Calculated properties

| Compound | Symmetry | Functional | Result |
|---|---|---|---|
| Ti2NbGa | Cmcm | DFT-r2SCAN | magnetization M 0.00 μ_B/atom |
| Y2Zr3Ge4(001) surface | #14 | r2SCAN+rVV10 | workfunction 3.45 eV |
| Fe7Ti5O18 | #1 | r2SCAN+U | shear modulus μ 71 GPa; Young's modulus 189 GPa |
| LuGaN2 | #33 | DFT-HSE06 | calculated E_g (direct) 3.62 eV; calculated band gap including spin-orbit coupling 3.61 eV; crystal density 8.20 g/cm3; energy above the lowest-energy combination of other phases 180 meV per atom |